Calculated properties

Ag (Fm-3m), vacancy of Ag, in the lowest form on its migration path / r2SCAN meta-GGA (remark: the same calculation in PBEsol missed its lab check) / relaxation volume: -5.7 Å³
a free-standing (101) film of 6 cation layers cut from tetragonal (P42/nmc) HfO2, indexed on a 3.6 × 3.6 × 5.2 Å cell, bare, doped with 1 Nb for Hf and 1 N for O per 45 Å² cell, dopants in the second cation layer / one-shot HSE06 on r2SCAN+rVV10 orbitals and geometries (remark: not checked against measurements; the doped film is only metastable) / solution energy (taking up monoclinic NbON and giving off monoclinic HfO2): 0.385 eV per Nb
gas-phase dissociative ionization e⁻ + ZrEt → Zr⁺ + C2H5 + 2 e⁻ / CCSD(T)//ωB97X-D3(BJ) (remark: not checked against measurements; a ground state's spin is unsure; an atom's spin-orbit lowering may be too small) / Eth (thermochemical, 0 K): 9.01 eV
amorphous oxide of Ga and Zn in the atomic ratio 2:1, Ga atom (bonded to 4 O; 3.32 Å from the defect) at an O vacancy holding one H (charge +1; as H on metal; the missing O was bonded to 2 Ga and 2 Zn; nearest metals Ga at 1.8 Å, Zn at 2.1 Å, Ga at 2.4 Å, Zn at 2.6 Å and Ga at 3.4 Å) / LAK on r2SCAN geometries (remark: such values missed their lab check; a learned potential made the glass) / quadrupole interaction constant C_Q of the ⁷¹Ga nucleus: 6.5 MHz
rutile TiO2 (P42/mnm), Ga on Ti's site, charge 0, spin 1/2, about C1 symmetry, nucleus: Ga with 6 O at 1.93 to 2.04 Å, part of the defect, 2.04 Å from the atom with the most spin / HSE06 hybrid DFT (remark: the isotropic part lacks core polarization) / ⁶⁹Ga isotropic hyperfine coupling: -54.1 MHz / ⁶⁹Ga anisotropic hyperfine parameter b (A∥ = a + 2b): -0.77 MHz
CdSe (F-43m), (111) ESF, periodic images 57 Å apart / TASK on r2SCAN geometries (remark: not checked against measurements) / calculated Eg without the fault: 2.027 eV
hydrogen interstitial (H_i) in low-density amorphous InGaZnO4, density 5.24 g/cc, realization no. 1 of the 168-atom cell / r2SCAN + transition-state theory (remark: a learned potential made the glass; not checked against measurements) / DH/DD at 100 °C: 1.6 / DH/DD at 200 °C: 1.6 / DH/DD at 300 °C: 1.6 / DH/DD at 400 °C: 1.5
gaseous Nb(SiH3)Cl4⁺, doublet, rearranged, cation of: tetrachloro(silyl)niobium / ωB97X-D3(BJ) / Hirshfeld charge on Nb: 0.75 e / algebraically smallest Hirshfeld charge of an individual chlorine atom: -0.09 e / highest q_Hirshfeld among the Cl atoms: 0.05 e / Hirshfeld spin on Nb: 0.80 / lowest integrated spin density on a single Cl atom (Hirshfeld partitioning): 0.02 / highest Cl Hirshfeld spin population: 0.11
CH3C adsorbate on Cu(111) / rev-vdW-DF2 / net Bader charge of the adsorbate: -0.40 e / ΔΦ upon adsorption (1 adsorbate per 0.9 nm²): -0.39 eV / wavenumber of the stiffest harmonic adsorbate mode: 2969 cm-1
a free-standing (001) film of 6 cation layers cut from polar orthorhombic (Pca21) ZrO2, polar axis c, at +1.5% biaxial strain, with 1 × (OH⁻ added on the positive face and H⁺ added on the negative face) per 27 Å² cell / HSE06 on r2SCAN+rVV10 geometries (remark: not checked against measurements; rough, as the bare film leaves this phase) / E_ads per charge pair put on the faces of the bare film by taking up H2O (negative if favourable): -0.587 eV
gaseous Bi(NMe2)3, name: tris(dimethylamido)bismuth / r2SCAN-D4//ωB97X-D3(BJ) (remark: not checked against measurements) / vertical ionization energy: 6.76 eV / adiabatic IE: 6.58 eV / EA_ad: 0.33 eV / anion VDE: 1.53 eV
monoclinic HfO2, hydrogen-hydrogen pair (H_i–H_i), net magnetization 0 μB (q = 0), 1 μB (q = -1) / HSE06 hybrid DFT (remark: one charge is never the lowest (negative U)) / (0/-) level relative to the valence band maximum: 5.56 eV / (0/-) level's depth below the conduction band minimum: 0.16 eV
one W atom on free-standing graphene with a V1 defect (single C vacancy) / rev-vdW-DF2 on r2SCAN+rVV10 geometries (remark: not checked against measurements; leaving the opening costs more) / out-of-plane migration barrier through the layer from the landing site: 4.15 eV
3R-stacked bilayer MoS2 (AbA BcB), biaxially strained by -2%, stacking written from the bottom layer up, anion sites capitalized / rev-vdW-DF2 with spin-orbit coupling (remark: not checked against measurements) / valence band maximum at the Γ point with respect to the top-surface vacuum level: -5.892 eV / fraction of the VBM probability density in layer 1 from the bottom: 47 % / fraction of the VBM probability density in layer 2 from the bottom: 53 % / vacuum-aligned CBM at fractional position 0.53 along Γ→K (top-side vacuum reference): -4.526 eV / share of the CBM partial charge density in layer 1 from the bottom: 59 % / share of the CBM partial charge density in layer 2 from the bottom: 41 %
fragmentation of adsorbed SiI2OCH3 into CH3O and SiI2 adspecies on Si-terminated NbSi2(10-12) / harmonic transition-state theory on rev-vdW-DF2 (remark: this method missed its lab check on barriers; the surface itself rearranges) / log10(k_rev/s⁻¹) at 300 °C, per site at unit coverages: 8.4
the gas-phase ligand exchange IrCp(CO)2 + AlCl3 → IrCl(CO)2 + AlCpCl2 / PBE0-D3(BJ) on a saddle from the learned potential OrbMol-v2 (remark: not checked against measurements; DFT didn't confirm this saddle) / relative electronic energy of the singlet TS for step 1 of 2 (separated reactants taken as zero): 30.6 kJ/mol
a-SiO2 with a surface OH coverage of 4.1 per nm², reaction O-H* + Hf(NMe2)4 → O-Hf(NMe2)3* + HNMe2 (Hf(NMe2)4 = tetrakis(dimethylamido)hafnium) at a full inhibitor layer of pivalic acid (bound by tBuCOOH + OH* → C5H9O2* + H2O; 2.8 per nm²), less one molecule per cell,, lateral cell area: 1.45 nm² / r2SCAN+rVV10 (remark: not checked against measurements; from a constrained structure, not a true saddle; one patch of a glass that a learned potential made; the slab has a lower form; the true top may be higher) / apparent activation energy relative to the separated reactants: -0.67 eV / barrier height measured from the adsorbed state: 0.28 eV
H2* dissociation to 2 H* on Rh(111) pre-covered with 7.9 O atoms/nm², simulation cell of 1.01 nm² in the surface plane / RPBE//rev-vdW-DF2 (remark: the layer rearranges into a higher form than its reference, and a lower one may exist; the search may have missed a lower arrangement of the layer; getting through the layer probably has a higher barrier; it binds differently on the clean surface) / difference in gas-referenced transition-state energy between the covered and clean surfaces (covered − clean): 0.67 eV
Ru(PF2)(PF3) adsorbate on Ru(0001) / rev-vdW-DF2 / nearest-neighbour distance from adsorbate Ru to surface Ru: 2.40 Å / d_min(P–Ru), adsorbate P to surface Ru: 2.17 Å / r_max(F–P), adsorbate-internal bonds: 1.68 Å / d(Ru–F) in the adsorbate: 2.32 Å / d(Ru–P) in the adsorbate: 2.21 Å
the gas-phase dissociation Ir(hfac)(cod)⁺ → Ir(hfac) + cod⁺, cod: 1,5-cyclooctadiene, hfac: hexafluoroacetylacetonato / ωB97M-V//ωB97X-D3(BJ) (remark: not checked against measurements) / ΔE of dissociation at 0 K: 6.26 eV
Os (P6_3/mmc), aluminum impurity atoms dissolved / PBEsol on r2SCAN geometries (remark: the same calculation in r2SCAN missed its lab check on differences between solutes) / equilibrium vacancy-mechanism diffusion activation energy Q, measured from its lowest-energy site: 6.18 eV
La2Ir3Ge5 (Ibam), relaxed using the r2SCAN functional, c the shortest axis and b the longest / r2SCAN + spin-orbit coupling / G/A (ballistic) across (111): 0.185 ×10¹⁵ S/m²
free-standing monolayer 1T-SnS2 / HSE06 hybrid DFT (remark: such values missed their lab check) / E_VBM − E_vac: -7.44 eV
amorphous oxide of In and Zn in the atomic ratio 1:1, O atom (bonded to 2 In and 2 Zn at 2.00 to 2.15 Å), non-defective cell, melt-quench realization 4 / LAK on r2SCAN geometries (remark: such values missed their lab check; a learned potential made the glass) / ¹⁷O quadrupolar coupling constant C_Q: 2.17 MHz